Calculated properties

Within PET-OMat-S+D3(BJ) (machine-learned potential), a neutral Li interstitial in ordered In0.4Ga0.4Al0.2P in Cm (30-site supercell, all Δμ = 0 relative to the elemental phases) is found to have a formation enthalpy of -0.54 eV. A neutral S vacancy (site 2 of 2) in ordered SnS1.5Te0.5 in Ima2 (24-site supercell, all Δμ = 0 relative to the elemental phases) was studied in MACE-MPA-0 (machine-learned potential), where its formation enthalpy equals 1.09 eV. A neutral Si vacancy in PtPdSi in F-43m (24-atom cell, from the pure elements) was studied in PET-OMAD-S (machine-learned potential), where its formation enthalpy equals 2.34 eV. A neutral Ge vacancy (next to 6 Pd and 3 Ti) in TiPdGe in P31m (27-atom cell, from the pure elements) was studied in PET-MAD-S 1.6 (machine-learned potential), where its formation enthalpy equals 1.34 eV. Within PBE, a neutral Cs vacancy in vacancy-ordered double perovskite Cs2SnI6 (36-site supercell, all Δμ = 0 relative to the elemental phases) is found to have a formation enthalpy of 4.10 eV. Within LAK, a neutral Ir vacancy in C15 ScIr2 in Fd-3m (Ir-rich environment, 24 atoms per supercell) (remark: doubtful: it includes the strain energy of another functional's geometry) is found to have a formation enthalpy of 1.42 eV. Within RPBE, a neutral Ta vacancy in ordered LiTa0.5Nb0.5O3 in R3 (40-site supercell, all Δμ = 0 relative to the elemental phases) (remark: doubtful: it includes the strain energy of another functional's geometry) is found to have a formation enthalpy of 16.87 eV. Within PBEsol, a neutral B vacancy in BP in Imm2 (under -1.2% of biaxial strain in the (110) plane, 32-atom cell, P-rich) is found to have a formation enthalpy of 3.02 eV. Neutral interstitial N in α-Si3N4 in P31c (N-rich environment, 28 atoms per supercell) was studied in PBEsol+D3, where its formation enthalpy equals 4.25 eV. Within SevenNet-l3i5 (machine-learned potential), a neutral Ge vacancy in ordered Sn0.5Ge0.5 in Pmma (Ge-rich environment, 32 atoms per supercell) is found to have a formation enthalpy of 0.86 eV. Within rev-vdW-DF2, neutral antisite Te on the Se sublattice (site 1 of 5) in ordered W0.5Mo0.5Se1.25Te0.75 in Cm (24-site supercell, all Δμ = 0 relative to the elemental phases) is found to have a formation enthalpy of 0.76 eV. A neutral Te vacancy in MoSeTe in P-6m2 (24-atom cell, from the pure elements) was studied in LDA (remark: doubtful: it includes the strain energy of another functional's geometry), where its formation enthalpy equals 2.53 eV.